{"formula": "AlB3Sb4", "sg": "Amm2", "xc": "rVV10", "average volume per atom [Å³/atom]": 25.9}